Computed values

Task: estimate the r2SCAN+rVV10 result for an F atom (bonded to S; one of 5 alike) of intact adsorbed SF6 on bare (0001) face of beta-Si3N4 (adsorbed at an areal density of 0.67/nm²) (remark: the surface is metastable, as it has a lower form; at best metastable, as a reacted form is lower).
Answer: d(F–S) 1.55 Å and height above the topmost non-hydrogen atom of the adsorbate-free surface 2.1 Å